formula, space group, theory, bulk modulus [GPa]
Rh2Sb, Pnma, r2SCAN, 182
CsF6Fe3O6Se2, P-3m1, r²SCAN+U, 48
CoErGa5, P4/mmm, r2SCAN, 99
ordered ScRh2Ga0.5Al0.5, P4/mmm, r2SCAN, 180
FGaO2Sn, P4mm, r2SCAN, 61
AuLa2PtZn4, Amm2, r2SCAN, 84
AlMgNi2, P4/mmm, r2SCAN, 125
NNb3V3, Fd-3m, r2SCAN, 221